Computed values

Crystal  Space group  System  Functional  Remark  Quadrupole coupling eQVzz/h of ⁴⁵Sc [MHz]
monoclinic HfO2  P21/c  C on O's site next to Sc on Hf's site, charge +2, spin 1/2, on the O site with 3 Hf at a mean 2.08 Å, about C1 symmetry, nucleus: Sc with 6 O at 2.04 to 2.24 Å and 1 C at 2.65 Å, part of the defect, 2.65 Å from the atom with the most spin  r²SCAN on HSE06 geometries  not checked against measurements; the sign means little, as η is near 1  -20.4